[rSCAN] nickel tin antimonide (Ni₃Sn₂Sb) (P4/mmm, #123) (remark: doubtful: it includes the strain energy of another functional's geometry): ΔHf = 0.14 eV atom⁻¹
[DFT (LDA)] lutetium oxide (Lu₂O) (P3̄m1, #164) (remark: doubtful: it includes the strain energy of another functional's geometry): ΔHf = -1.98 eV atom⁻¹
[DFT-HSE06] ordered Cd₀.₂Hg₀.₈S (I4̄, #82): ΔHf = -0.32 eV atom⁻¹
[DFT-PBEsol] ordered In₁.₅Ga₀.₅PBi (Amm2, #38): ΔHf = 0.00 eV atom⁻¹